Calculated properties

Task: estimate the HISS result for Nb₂Ru (I4/mcm) (at the lattice parameters of Nb₂Fe) (remark: without LO-TO splitting).
Answer: highest phonon wavenumber at q = 0 (without LO–TO splitting) 317 cm-1

Task: estimate the HISS result for MgSiO₃ post-perovskite (sheared by +2.25% between the [010] and [100] axes).
Answer: lowest q = 0 optical phonon frequency ν_opt (minus sign if imaginary) 208.8 cm-1

Task: estimate the LAK result for In₅Sb₃Se₃ (Pmm2) (remark: doubtful: it includes the strain energy of another functional's geometry).
Answer: formation energy from the elements -0.5 eV/atom

Q: What does DFT-PBEsol give for SrRuCdH₆ (R3m)?
A: The lowest q = 0 optical phonon frequency ν_opt (minus sign if imaginary) is 90.06 cm-1.

Task: estimate the DFT (r2SCAN) result for Sr₂Sb₂O₇ (Imma) ((001) in-plane biaxial strain of -0.8%).
Answer: volume 13 Å3/atom

Q: What does r²SCAN+rVV10 give for kesterite-type Cu₂MnGeS₄ (remark: doubtful)?
A: The directional harmonic mean hole mass ⟨1/mh*⟩⁻¹ is 0.669 mₑ.

Q: What does HSE06+D3(BJ) give for GeGaAsS (P3m1)?
A: The calculated minimum direct band gap is 1.523 eV and the directional harmonic mean hole mass ⟨1/mh*⟩⁻¹ is 0.393 mₑ.

Task: estimate the GW (G0W0@PBEsol) result for BiPO₄ (Cmcm).
Answer: calculated minimum direct band gap 5.600 eV

Q: What does DFT (LDA) give for NaLiCuPS₄ (I4̄)?
A: The me* is 1.26 mₑ.

Task: estimate the DFT-PBEsol result for Zr₄CN₃ (P3̄m1).
Answer: formation energy from the elements -1.6 eV/atom

Q: What does LDA+U give for ZnCd₃S₂Te₂ (Fmm2)?
A: The directional harmonic mean hole mass ⟨1/mh*⟩⁻¹ is 0.193 mₑ.

Task: estimate the DFT (r2SCAN) result for KGdTe₂ (R3̄m) ([0001] axis strained by +1.6%, remaining dimensions unchanged) (remark: without LO-TO splitting).
Answer: highest phonon wavenumber at q = 0 (without LO–TO splitting) 147 cm-1

Q: What does GAM give for Ag₆InSn (P6̄m2)?
A: The volume is 20 Å3/atom.

When unstrained Ca2Sn (Pnma) is measured, the density is 3.47 g/cm³ (single crystal, 273 K).
Q: What does DFT (r2SCAN) give for cubic Ca₂Sn (+1% uniaxial deformation along [001])?
A: The mass density is 3.046 g/cm^3, the mean distance to the closest neighbouring atom is 3.278 angstrom, the smallest first-neighbour distance of calcium is 3.278 angstrom, the d_max from Ca to its first coordination shell is 3.278 angstrom and the average Poisson strain is -0.173 %.

Q: What does DFT (r2SCAN) give for Na₂AcYTeS₃ (Pm)?
A: The formation energy from the elements is -2.0 eV/atom.

Q: What does DFT (r2SCAN) give for Hf₅Ta (P6̄2m)?
A: The volume is 22 Å3/atom.

Task: estimate the DFT-PBEsol result for Li₂AlGaSe₄ (I4̄).
Answer: directional harmonic mean hole mass ⟨1/mh*⟩⁻¹ 0.491 mₑ, GH 17.01 GPa, Young's modulus E in the Hill approximation 44.57 GPa, elastic stiffness coefficient c11 54.99 GPa and elastic stiffness coefficient c12 25.73 GPa

Q: What does DFT (r2SCAN) give for Sr₂AlAsO₆ (Fm3̄m) (+1% uniaxial deformation along [111])?
A: The static relative permittivity is 18.

Q: What does DFT (r2SCAN) give for Lu3C2 (P-3m1) (on the lattice of Y3C2) (remark: doubtful: two programs disagree under PBEsol)?
A: The ρ0 × λ (∥ c) is 1886 10⁻¹⁶ Ω m².

Task: estimate the HSE03 result for LiMgLaPd₂ (F222).
Answer: electronic DOS in a window of about ±0.4 eV centered on the Fermi energy 0.411 states/eV per atom and highest Γ-point phonon frequency of the simulation cell 374.9 cm-1

Q: What does DFT-PBEsol give for Ti₂Ge₅C₇ (R3m) (+2.4% biaxial strain in (0001), no Poisson relaxation) (remark: without LO-TO splitting)?
A: The highest phonon wavenumber at q = 0 (without LO–TO splitting) is 734 cm-1.

Task: estimate the HISS+SOC result for MoB₄ (P6₃/mmc).
Answer: volume 8 Å3/atom

Task: estimate the hybrid DFT (HSE06) result for InAlGa₂S₆ (Cm).
Answer: formation energy from the elements -0.8 eV/atom

Task: estimate the r²SCAN+rVV10 result for YNi₂B₂C (I4/mmm) ((100) in-plane biaxial strain of +2.4%).
Answer: electronic DOS in a window of about ±0.2 eV centered on the Fermi energy 0.515 states/eV per atom